Calculated properties

DFT-r2SCAN gives Sc6Hf2Zr in P-6m2, no. 187 a g(EF) of 0.95 per eV per atom. DFT-r2SCAN gives V3Mo3Si2 in R32, no. 155 a rigidity modulus of 139 GPa, a Young's modulus E of 350 GPa, a Poisson ratio (ν) of 0.26, a mass density of 7.58 g/cm³, an incompressibility K of 240 GPa and an elastic anisotropy (universal index) of 0.04.